Calculated properties

- tetragonal Al3Ga3P4As2 in P-4m2, No. 115, Hg on the Ga site (Hg_{Ga}) (next to 4 As), substituted fraction x = 1/12: DFT-HSE06 (remark: doubtful) M_tot per cell 1 μ_B
- monoclinic Sc2Se3 in C2/c, No. 15, Ti on the Sc site (Ti_{Sc}) (site 1 of 2), substituted fraction x = 1/12: DD-r2SCANH M_tot per cell 1 μ_B, maximum spin magnetic moment on a single atom 0.862 μ_B
- rhombohedral Fe2O3 in R-3c, No. 167, F on the O site (F_{O}), x_F = 4.17%: DFT (LDA) (remark: doubtful: the cells may be in different spin or electronic states, so their differences needn't come from the stated change) M_tot per cell 58.09 μ_B
- Si2GeSn in P-4m2, No. 115, Er-on-Sn substitution, 1 in 8: DFT-r2SCAN (remark: doubtful) M_tot per cell 3.111 μ_B, maximum spin magnetic moment on a single atom 2.917 μ_B
- cubic Rb3TeF in Pm-3m, No. 221, Sb on the Te site (Sb_{Te}), substituted fraction x = 1/7: DFT-r2SCAN M_tot per cell 1 μ_B
- high-pressure clinoenstatite (MgSiO3) in C2/c, Nb substituting for Si, 1 in 8: DFT-r2SCAN M_tot per cell 1 μ_B
- K3Ag3Sb2 in R-3m, Ge substituting for Sb, 1 in 8: BLYP M_tot per cell 0.933 μ_B, maximum spin magnetic moment on a single atom 0.371 μ_B
- orthorhombic Cd6S5Se in C222, No. 21, neutral vacancy on the Cd sublattice (V_{Cd}) (next to 4 S), 24-atom supercell: optB86b-vdW (remark: doubtful: the moment doesn't fit the electron count, so bands are partly filled on this k-mesh) M_tot per cell 1.476 μ_B, maximum spin magnetic moment on a single atom 0.173 μ_B
- Eu2Hf2O7 in Fd-3m, N substituting for O (next to 4 Eu), 1 in 28: DFT-HSE06 M_tot per cell 47 μ_B, maximum spin magnetic moment on a single atom 5.974 μ_B
- Rb2ZrBr6 in I4/m, Ba substituting for Rb, 1 in 8: DFT-PBEsol M_tot per cell 1 μ_B, maximum spin magnetic moment on a single atom 0.168 μ_B
- trigonal Ru2SrO6 in P-31m, No. 162, Re on the Ru site (Re_{Ru}), substituted fraction x = 1/6: DFT-r2SCAN M_tot per cell 1 μ_B, maximum spin magnetic moment on a single atom 1.546 μ_B
- triclinic BiI in P-1, No. 2, neutral vacancy on the I sublattice (V_{I}) (site 3 of 4), 32-atom supercell: rVV10 M_tot per cell 0.999 μ_B, maximum spin magnetic moment on a single atom 0.298 μ_B